[r2SCAN] rhombohedral GaZn3Nd4 [R-3m, rhombohedral]: formation energy per atom = -0.41 eV per atom
[r2SCAN's bands fitted to HSE06's (with spin-orbit coupling)] cubic Sc2ZnS4 [Fd-3m, cubic]: SOC-included HSE06 gap of the input bands = 1.51 eV
[r2SCAN+rVV10] orthorhombic GeAsSe [Pnna, orthorhombic]: shear modulus G = 17 GPa, Young's modulus = 43 GPa
[r2SCAN+rVV10, Reuss's bound at 300 K] anti-Th3P4-type Bi3Tb4: vdW-corrected r2SCAN Reuss bound on the bulk modulus at T = 300 K = 61.7 GPa
[r2SCAN+DMFT at 600 K with a fixed double counting] monoclinic Ga2Fe5Si [C2/m, monoclinic], double counting: fixed, bands: r2scan, kelvin: 600: relative change in ρ at one-tenth of the assumed scattering rate = 7 %, electronic contribution to the thermal conductivity of the paramagnetic phase at 600 K (DMFT) = 11.7 W/mK
[isotropic Eliashberg theory in r2SCAN] AlMoB MAB phase: isotropic Eliashberg Tc (r2SCAN, SOC-corrected where applicable) = 0.0 K
[r2SCAN] La6Ga11NbO28 [C2]: bulk modulus = 138 GPa
[r2SCAN] tetragonal Hf4ScN4 [I4/m, tetragonal]: bulk modulus = 222 GPa